DFT results

Measurements on unstrained InN (P63mc) find a band gap of 0.7 eV (300 K, direct). According to TM, InN (indium nitride) (P42/mnm) (-1.5% (001) biaxial strain) has a calculated electronic band gap of 0.0 eV.